First-principles data

We ran HSE06 on a N interstitial defect in baddeleyite-type HfO2 (net spin 0 μB at charge -1 and 1 μB at charge -2) (remark: one charge is never the lowest (negative U); the carrier changes its orbital on the way; one vibration describes it poorly; the host also self-traps holes; such barriers missed their lab check, and real ones can be far lower) and found that its classical capture barrier from the configuration-coordinate curves (hole capture at charge -2) is 0.58 eV.
We ran rev-vdW-DF2 on free-standing single layer of 1T-ZrS2 with one adsorbed potassium atom (remark: a shallow level, mostly set by the cell's size; depends on the cell's size; such values missed their lab check) and found that its transition level above valence band (+1/0) is 0.95 eV, its transition level below conduction band (+1/0) is 0.19 eV and its transition level relative to the vacuum level (+1/0) is -5.65 eV.